formula, symmetry, method, volume per atom [Å³ per atom]
Pd3AuZn, C2/c, SevenNet-0 (machine-learned potential), 15.7